cubic Ga2IrLi [Fm-3m]
functional: DFT-LDA
electronic DOS in a window of about ±0.4 eV centered on the Fermi energy: 0.411 states/eV per atom

hexagonal BaO [P63/mmc], (10-10) face, t_film = 7.8 Å
functional: HSE06 hybrid DFT
calculated band gap E_g: 2.64 eV
observed: bulk BaO (Fm-3m): band gap = 3.8 eV

monoclinic FrTe2V [C2/c], (001) face, t_film = 5.6 Å
functional: HSE06 hybrid DFT
largest atomic spin magnetic moment: 2.274 μB

tetragonal Si2Ti3 [P4/mbm], neutral vacant Ti site (VTi) (6-fold site), periodic cell with 30 atoms
functional: HSE06 hybrid DFT
electronic DOS in a window of about ±0.4 eV centered on the Fermi energy: 0.539 states/eV per atom

monoclinic O5VY2 [C2/c], Nb incorporated on the vanadium sublattice (Nb_V), on 1 of 4 sublattice sites
functional: GGA-PBEsol
total spin magnetic moment of the cell: 4 μB
largest atomic spin magnetic moment: 1.139 μB

trigonal BrH2I3Y2 [P3m1], neutral Ar interstitial (Ar_i), 32 atoms per supercell, pure elements as reference
functional: rev-vdW-DF2
defect formation energy: 1.87 eV

hexagonal O3Y2 [P-3m1], W incorporated on the Y sublattice (WY), on 1 of 18 sublattice sites
functional: HSE06 hybrid DFT
calculated HOMO-LUMO gap: 2.953 eV
total spin magnetic moment of the cell: 3 μB
largest atomic spin magnetic moment: 2.197 μB

Cu4PdO8 [F-43m]
functional: r2SCAN meta-GGA
bulk elastic modulus: 128 GPa